Calculated properties

crystal & space group & method & formation energy [eV/atom] \\
\hline
intermetallic Mo$_2$Ir & Fm-3m, No. 225 & PET-OMat-S (machine-learned potential) & 0.57 \\